Computed values

At the rev-vdW-DF2 level, adsorbed RuCl(CO)$_2$ on Al/Ru-terminated RuAl(110) shows a minimum bond length from adsorbed-species ruthenium to surface aluminum of 2.51 Å, a minimum Ru-Ru bond length between adsorbate and surface of 2.72 Å, a minimum bond length from adsorbed-species carbon to surface ruthenium of 2.07 Å, a minimum bond length from adsorbed-species carbon to surface aluminum of 2.32 Å, a minimum bond length from adsorbed-species oxygen to surface ruthenium of 2.35 Å and a minimum bond length from adsorbed-species chlorine to surface ruthenium of 2.44 Å.